amorphous SiO2 with 4.1 OH per nm², band of the rock of CH3 bonded to N (the lower in wavenumber of 2 such; one mode per cell) at the reacting site after the step (O)2Hf(NEtMe)2* + H2O → (O)2Hf(NEtMe)(OH)* + HNEtMe (earlier: Hf(NEtMe)4 binds at O-H and loses NEtMe as HNEtMe, then the grafted group loses NEtMe as HNEtMe to another O-H), 1.5 nm² cell
functional: DFT-PBEsol
remark: such values missed their lab check in r2SCAN+rVV10; one small patch, and a learned potential made the glass; the product may have lower forms
harmonic wavenumber: 1084 cm⁻¹